Computed values

crystal, functional, remark, activation energy from the adsorbed reactant [eV]
the reaction CN* → C* + N* on Rh(211), r2SCAN+rVV10//rev-vdW-DF2, the same calculation in rev-vdW-DF2 missed its lab check; the slab's lower magnetic state isn't used, 1.67